DFT results

r2SCAN gives Ni at the Σ7 symmetric tilt GB with (321) boundary plane and [-111] rotation axis in fcc Cu (substituted for the most compressed Cu atom, one solute atom per 0.96 nm² of grain boundary) (remark: this method missed its lab check) an impurity segregation energy with respect to the substitutional position in bulk Cu (negative = attractive) of 0.10 eV.